1. amorphous In-Zn mixed oxide with a molar In-to-Zn ratio of 1:2, O atom (bonded to 2 In and 2 Zn; 2.87 Å from the defect) at an O vacancy holding one H (charge +1; as H on metal; the missing O was bonded to 4 Zn; nearest metals Zn at 1.9 Å, Zn at 1.9 Å, Zn at 2.4 Å, Zn at 3.1 Å and Zn at 3.2 Å): r2SCAN meta-GGA (remark: not checked against measurements; a learned potential made the glass; without the cell's charged background, about 0.2 eV higher per unit of positive charge; with the core hole its sign may differ) initial-state O 1s binding-energy shift (relative to its element's mean in the defect-free film) 0.05 eV, initial-state O 1s binding-energy shift (relative to the same atom without the defect) -0.06 eV